compound & symmetry & system & experimental value & method & remark & result \\
\hline
Cs$_{2}$O$_{2}$Pb & P-1 & - & - & B3PW91 & - & calculated lowest direct band-gap energy E$_{dir}$ 3.135 eV \\
Sn2Ta2SSe7 & P3m1 & +0.8% biaxial strain in the (0001) plane & - & rev-vdW-DF2 & - & mean density of states in a window of roughly ±0.4 eV centred on E$_{F}$ 0.370 states/eV per atom; strain energy 1.327 meV per atom; avg. in-plane stress (+ = tension) 1.113 GPa \\
FeP$_{4}$Ru & P2/m & - & - & MACE-MPA-0 (machine-learned potential) & - & mean atomic volume 13.7 Å³/atom \\
AgCdS$_{4}$Sb & I-4 & - & - & DFT (PBEsol) & - & arithmetic mean of the Voigt and Reuss shear moduli 10.77 GPa; E$_{VRH}$ 28.16 GPa; C11 32.76 GPa; C12 14.81 GPa; C13 23.19 GPa \\
Ge$_{4}$HfRu$_{6}$ & P-6m2 & - & - & PET-OMat-S (machine-learned potential) & - & bulk modulus B 205 GPa \\
GaIrLiNi & F-43m & - & - & DFT (PBEsol) & doubtful & volumetric mass density 11.20 g/cc \\
S$_{6}$Sn$_{5}$Te$_{4}$ & P3m1 & - & - & r2SCAN+D3(BJ) & - & mean density of states in a window of roughly ±0.4 eV centred on E$_{F}$ 0.241 states/eV per atom \\
InPd$_{2}$Zn & Fm-3m & - & - & GAM & - & formation enthalpy -0.59 eV atom⁻¹ \\
NbGe2 & I4/mmm & +1.5% biaxial strain in the (001) plane & - & MACE-MPA-0 (machine-learned potential) & - & mean atomic volume 17.1 Å³/atom \\
GeIrTe$_{4}$ & P2/m & - & - & r2SCAN+rVV10 & - & calculated E$_{g}$ 0.00 eV \\
MoSb$_{3}$W & Cm & under 2 GPa pressure & - & DFT (r2SCAN) & - & mean atomic volume 21.0 Å³/atom \\
Zr3Ir & Pm-3n & - & - & SOGGA & - & formation enthalpy -0.45 eV atom⁻¹ \\
C$_{31}$H$_{19}$N$_{3}$ & Cc & under 1.5 GPa pressure & - & r2SCAN+D3(BJ) & - & directional harmonic mean hole mass ⟨1/m$_{h}$*⟩⁻¹ 2.772 m0 \\
Ag2AuSb4 & C2/m & on the lattice of Ag2AuIn4 & - & optB88-vdW & - & mean density of states in a window of roughly ±0.2 eV centred on E$_{F}$ 0.460 states/eV per atom \\
RhSi$_{2}$Zn & P4/nmm & uniaxial [010] strain of +3% & - & hybrid DFT (HSE06) & - & calculated E$_{g}$ 0.00 eV \\
BiHfMg$_{2}$O$_{6}$ & R3 & - & - & DFT (r2SCAN) & - & formation enthalpy -2.65 eV atom⁻¹ \\
Hf$_{2}$PtSe$_{8}$Ti & P2/m & under 2 GPa pressure & - & r2SCAN+rVV10 & doubtful: the average over energy may be far from the value at the Fermi level itself, and can even change the other way & mean density of states in a window of roughly ±0.4 eV centred on E$_{F}$ 0.170 states/eV per atom \\
Ge$_{3}$Ni$_{2}$Si & Aem2 & under 1.5 GPa pressure & - & v2-sregTM & - & mean density of states in a window of roughly ±0.4 eV centred on E$_{F}$ 0.354 states/eV per atom \\
MgHg5Te6 & P3m1 & +1.5% uniaxial strain along [11-20] & - & DFT (PBEsol) & - & strain energy 0.775 meV per atom; uniaxial stress σ (positive in tension) 0.509 GPa \\
Mn2FeCoC4 & I-4 & -3.6% uniaxial strain along [001] & - & SOGGA & - & magnetization M 0.13 Bohr magnetons per atom \\
Ge$_{3}$PbSe$_{2}$Te$_{2}$ & Fmm2 & fixed Sn$_{3}$PbSe$_{2}$Te$_{2}$ cell & - & HISS & - & calculated E$_{g}$ 1.10 eV \\
orthorhombic O$_{5}$V$_{2}$ & Pmmn & - & refractive index 2.42 & r2SCAN+D3(BJ) & doubtful: it relaxed to a cell whose proportions differ from the given one's by over 8% & lowest photon energy hν with α ≥ 10 μm⁻¹ 2.647 eV; spectral reflectance at 589 nm 22.37 %; refractive index at 589 nm 2.795; absorption index k at 589 nm 0.000; refractive index at 193 nm 2.090; absorption index k at 193 nm 1.498 \\
GeMnS$_{3}$ & Cmcm & - & - & PBEsol+DMFT & - & calculated E$_{g}$ 0.00 eV \\
C6H5BrN2 & P-1 & - & - & r2SCAN+D3(BJ) & - & volumetric mass density 1.810 g/cc; mean NN distance 1.183 Å; unit-cell parameter a 6.423 Å; length of lattice vector b 7.589 Å; unit cell dimension c 8.173 Å; average Br-site bond length (first coordination sphere) 2.085 Å \\
LaAlTa2O8 & P2 & - & - & DFT (r2SCAN) & doubtful: it includes the strain energy of another functional's geometry & formation enthalpy -3.26 eV atom⁻¹ \\
YZnPS & R-3m & - & - & rev-vdW-DF2 & - & mean atomic volume 21.7 Å³/atom \\
Cs$_{2}$F$_{6}$Mo & P-3m1 & - & - & WC+SOC & - & calculated E$_{g}$ 0.00 eV \\
La$_{2}$O$_{6}$SnSr & R3 & ordered, space group R3, 67% unlike pairs & - & hybrid DFT (HSE06) & doubtful: a label or description may not fit the structure that was computed & calculated E$_{g}$ 5.52 eV \\
C$_{8}$MoSi$_{7}$ & P3m1 & - & - & PET-OMat-S (machine-learned potential) & - & min. optical phonon freq. at Γ (imag. as negative) 68.10 cm-1 \\
IrNiSr & Imma & uniaxial [100] strain of -1.6% & - & DFT (r2SCAN) & - & unit-cell parameter a 5.163 Å; length of lattice vector b 5.402 Å; unit cell dimension c 7.635 Å; volumetric mass density 10.56 g/cc; mean NN distance 2.771 Å; shortest center-to-vertex distance in the Ni coordination polyhedron 2.671 Å \\
AlCoIrTi & P4$_{2}$22 & - & - & DFT (PBEsol) & - & min. optical phonon freq. at Γ (imag. as negative) 114.5 cm-1 \\
As$_{3}$Ga$_{2}$In$_{4}$P$_{3}$ & P3m1 & - & - & SCAN & - & mean atomic volume 25.0 Å³/atom \\